First-principles data

Rb2NaInF6 [I4/m], under biaxial strain of +3.6% in the (110) plane, other dimensions fixed / BLYP+D3(BJ) (remark: doubtful) / energy relative to the unstrained cell: 11.67 meV/atom / mean in-plane stress, positive in tension: 2.876 GPa
sodium metaborate [Cmc21], [010] axis strained uniaxially by +1.5% / PBEsol / lowest optical phonon at the zone centre (negative if imaginary): 60.71 cm⁻¹